Computed values

rev-vdW-DF2 run on SiHCl* → SiCl* + H* on the Si/Ti-terminated C54-TiSi2(131) surface (lattice parameters a < b < c) (remark: not checked against measurements) finished: ΔrE for separately adsorbed species = 0.33 eV
RPBE//rev-vdW-DF2 run on the reaction Al(CH3CH(CH2)CH3)(dmap)* → Al(CH3CH(CH2)CH3)* + dmap* on Al/Cu-terminated θ-CuAl2(101), dmap: 1-dimethylamino-2-propoxide (remark: this method puts whole depositions too far uphill) finished: ΔrE for separately adsorbed species = 0.36 eV
optB88-vdW//rev-vdW-DF2 run on the reaction CHNH2* → CNH2* + H* on Pt(111) (remark: not checked against measurements) finished: ΔrE for separately adsorbed species = -0.35 eV
RPBE//rev-vdW-DF2 run on HCHO* → CH2* + O* on Ir(111) already carrying 2.9 × 10¹⁴ PF3/cm², 1.03 nm² cell (remark: not checked against measurements; an adsorbed state may be short-lived) finished: ΔrE for separately adsorbed species = -0.04 eV
optB88-vdW//rev-vdW-DF2 run on surface reaction Al(N(CH3)2)Cl(ads) → Al(N(CH3)2)(ads) + Cl(ads) on RuAl(110) with Al/Ru termination (remark: this method puts whole depositions too far uphill) finished: ΔrE for separately adsorbed species = 0.31 eV
rev-vdW-DF2 run on reaction Ti(N(CH3)2)3(Cp)* → Ti(N(CH3)2)3* + (Cp)* on N/Ti-terminated TiN(100) (remark: this method puts whole depositions too far uphill) finished: ΔrE for separately adsorbed species = -1.30 eV
r2SCAN+rVV10 run on a-SiO2 (4.1 OH/nm²), reaction O-H* + O-Sn(iPr)(NMe2)2* → (O)2Sn(iPr)(NMe2)* + HNMe2 (later ligand exchange; following O-H* + Sn(iPr)(NMe2)3 → O-Sn(iPr)(NMe2)2* + HNMe2; the grafted Sn is bonded to one O of the surface), 1.45 nm² cell (remark: not checked against measurements; may be largely strain; one patch of a glass that a learned potential made) finished: reaction energy to the separated products = 0.64 eV, E_adsorbed products − E_reactants, before desorption = -0.23 eV, desorption energy of the gas-phase product = 0.87 eV
r2SCAN+rVV10//rev-vdW-DF2 run on reaction Rh(CH2CHCH2)* → Rh* + CH2CHCH2* on Al/Rh-terminated RhAl(110) precovered with 3.0 Cl per nm², 1.01 nm² cell (remark: this method puts whole depositions too far uphill; the layer rearranges into a higher form than its reference, and a lower one may exist) finished: ΔrE for separately adsorbed species = 0.13 eV
r2SCAN+rVV10 run on hydroxylated monoclinic HfO2(001), with 7.6 bridging OH per nm², reaction O-H* + O-Sn(NMe2)3* → (O)2Sn(NMe2)2* + HNMe2 (later ligand exchange; following O-H* + Sn(NMe2)4 → O-Sn(NMe2)3* + HNMe2; the grafted Sn is bonded to two O and one OH of the surface), 1.06 nm² cell (remark: not checked against measurements) finished: reaction energy to the separated products = 0.53 eV, E_adsorbed products − E_reactants, before desorption = -0.70 eV, desorption energy of the gas-phase product = 1.23 eV
optB88-vdW//rev-vdW-DF2 run on TiCl4* + SiH3* → TiCl3* + SiH3Cl* step on the (0001) surface of Ti5Si3 with mixed Si/Ti termination (remark: this method puts whole depositions too far uphill; the program warned about an electronic state) finished: ΔrE for separately adsorbed species = -0.67 eV
r2SCAN+rVV10 run on F-terminated α-Al2O3(0001) (15.3 F/nm²), ligand transfer F* + SiH2Cl2 → Cl* + SiH2FCl, which hands Cl to a top Al atom (originally bonded to 3 O and 3 F), 1.37 nm² cell (remark: not checked against measurements; a surface atom is also pulled from its site; the product has a lower form) finished: overall reaction energy, separated reactants to separated products = 2.41 eV, product desorption energy = 0.59 eV
RPBE//rev-vdW-DF2 run on reaction Si3H8* → SiH3SiH2* + SiH3* on the Ni/Si termination of NiSi(111) precovered by Cp at 1.9 per nm², 1.54 nm² cell (remark: not checked against measurements) finished: ΔrE for separately adsorbed species = -1.51 eV